First-principles data

With HSE06+D3, we obtain for a two-dimensional crystal of CdSn2I6 (cadmium tin iodide) in C2/m (2 layers) a theoretical band gap Eg of 2.6 eV.
Calculations on ordered Li2MnBr3.75Cl0.25 in Imm2 with PBEsol+U yield a largest atomic spin magnetic moment of 4.612 Bohr magnetons.
With PBEsol, we obtain for a Pb dopant on an Au site in Ca-Au-Ag compound Ca2AuAg in Fm-3m (1 in 8) (remark: doubtful) a ΔE_sub of 0.3 eV.
Calculations on the V-Pt compound VPt4 in I4/m with PBEsol yield a B0 of 282 GPa.
With r2SCAN, we obtain for Cu2SiTe3 in Cm an a of 7.265 angstrom, a lattice parameter b of 12.50 angstrom, a unit-cell edge length c of 4.231 angstrom, a ρ_calc of 5.720 g/cm3, an average nearest-neighbour interatomic distance of 2.537 angstrom and a Si–neighbour distance averaged over the 4 closest atoms of 2.584 angstrom. Experiment gives Cu2SiTe3 (cubic or tetragonal) a density of 5.47 g/cm³ (300 K).
With PBEsol, we obtain for the (0001) facet of Sc-Pd-Ag compound Sc4Pd2Ag in R-3m (7.4 Å film) a theoretical band gap Eg of 0.0 eV.
Calculations on Ta3TiP4 (tantalum titanium phosphide) in C2 with SOGGA (remark: doubtful: it includes the strain energy of another functional's geometry) yield an E_form of -1.1 eV atom⁻¹.
With HSE06, we obtain for the (010) facet of Sc5HfN6 (scandium hafnium nitride) in C2/m (4.7 Å film) a WF of 2.5 eV.
Calculations on the (110) surface of V3Cr in P4/mmm (8.2 Å film) with PBEsol yield a surface energy γ of 2.9 J/m2.
Calculations on the (001) facet of Pb2CdTe3 (lead cadmium telluride) in Immm (13.2 Å film) with SCAN+rVV10 (remark: doubtful: it includes the strain energy of another functional's geometry) yield a surface energy γ of 0.4 J/m2.
With vdW-DF-cx, we obtain for an In dopant on an Ir site in Cu3Au-type VIr3 (1 in 24) (remark: doubtful: it includes the strain energy of another functional's geometry) a ΔE_sub of 1.6 eV.
Calculations on a neutral Te-site vacancy in LaTeO4F in C2/m (28-atom cell, from the pure elements) with AM05 (remark: doubtful: it includes the strain energy of another functional's geometry) yield a formation energy of 5.1 eV.
Calculations on Ta substituting for V in Rb2VCl5Br in I4mm (1 in 4) with HSE12 yield an average DOS within approximately ±0.4 eV of the Fermi level of 0.000 states/eV per atom, a cell spin magnetic moment of 4 Bohr magnetons and a largest atomic spin magnetic moment of 1.852 Bohr magnetons.
With PBEsol, we obtain for PtSeTe(010) surface in C2/m (8.0 Å film) a surface energy γ of 0.9 J/m2.
With PBEsol, we obtain for the (001) facet of Au-Cu compound Au2Cu in Pnma (8.3 Å film) an average nearest-neighbour interatomic distance of 2.653 angstrom, a vertical distance between the film's topmost and bottommost nuclei of 6.788 angstrom and a minimum interatomic distance of 2.620 angstrom.
With HSE06, we obtain for the (100) facet of Ti-Ni-Cu compound TiNi5Cu2 in I4/mmm (3.6 Å film) a theoretical band gap Eg of 0.0 eV.